Computed values

At the r2SCAN+rVV10 level, Bi-doped m-HfO2 (P21/c), 12.5 cat% Bi, with 3.12% compensating O vacancies (zero stress, one Hf28Bi4O62 special quasirandom structure (SQS)) (remark: not checked against measurements) shows a shortest edge of the pseudocubic cell of 5.163 Å, a middle edge of the pseudocubic cell of 5.191 Å and a longest edge of the pseudocubic cell of 5.389 Å.
At the rev-vdW-DF2 level, the reaction CCHCHCCHO* → CHCHCCHO* + C* on Ir(111) (remark: this method missed its lab check) shows an activation barrier from the adsorbed reactant of 1.26 eV.
At the ωB97X-D3(BJ) level, the protonolysis reaction NbF5 + CH3CH(CH3)OH → Nb(CH3CH(CH3)O)F4 + HF in the gas phase shows a reaction entropy at 298 K and 1 bar of -23.4 J/(mol K) and a zero-point contribution to the reaction enthalpy of -6.7 kJ/mol.
According to ωB97M-V//ωB97X-D3(BJ), the gas-phase dissociation GeOBr⁺ (rearranged) → GeO + Br⁺ (remark: not checked against measurements) has a dissociation energy at 0 K of 3.77 eV.